r²SCAN run on Zr-Rh-Cu compound ZrRhCu (Cmcm), (130) face finished: surface energy = 1.68 J/m²
r²SCAN run on Ca-Mg-Zn compound CaMg4Zn (Pmma) finished: mean atomic volume = 24.0 A^3/atom